Simulation summary

unsupported (111) nanosheet comprising 6 cationic layers of m-HfO2 (P21/c), bare, doped with 2 N for O and 1 O vacancy per 49 Å² cell, dopants in the second cation layer | one-shot HSE06 on r2SCAN+rVV10 orbitals and geometries (remark: not checked against measurements; includes a lasting rearrangement of the host; includes a move of the O vacancy to the surface; the k-mesh can miss a band edge) | ionisation potential of the dopant-side surface 6.94 eV | ionisation potential of the surface furthest from the dopants 7.71 eV | electron affinity (EA) at the face closest to the dopants 1.94 eV | electron affinity Eea of the film face away from the dopants 2.72 eV | calculated band gap (counting any surface states) 5.0 eV
reaction WO2Cl2(g) + 1/2 CH3OH(g) → W(s) + 1/2 CO(g) + O2(g) + 2 HCl(g) | rev-vdW-DF2 (remark: this method missed its lab check, putting depositions too far uphill) | ZPE-uncorrected reaction energy (electronic energies only) 6.42 eV | free energy change of the reaction at 200 °C, 1 bar of each gas 4.96 eV | free energy change of the reaction at 300 °C, 1 bar of each gas 4.70 eV | free energy change of the reaction at 400 °C, 1 bar of each gas 4.45 eV
loss of H⁺ and H2O from the neutral complex [Mg(C6H4O2)(H2O)4] to form [Mg(C6H4O2)(OH)(H2O)2]⁻ in water, ligand, in any protonation state: catecholate | r2SCAN-D4/SMD//B3LYP-D4 with no outer waters and a literature proton hydration energy (remark: the same calculation in ωB97M-V/SMD missed its lab check; the method's mean absolute error on like measurements is 4.0 log units) | pK_a at 25 °C 15.1
Langmuir–Hinshelwood step SiH4* + I* → SiH3* + HI* on the Si-terminated (10-11) plane of hexagonal-phase MoSi2 | harmonic transition-state theory on rev-vdW-DF2 (remark: this method missed its lab check on barriers; the surface itself rearranges; only an estimate, as no saddle converged) | log10 k_fwd (s⁻¹ per site, unit coverages) at 200 °C -3.4 | log10 k_fwd (s⁻¹ per site, unit coverages) at 300 °C -0.8 | log10 k_fwd (s⁻¹ per site, unit coverages) at 400 °C 0.9 | 300 °C reverse rate constant per site at unit coverages, log10(k/s⁻¹) 5.8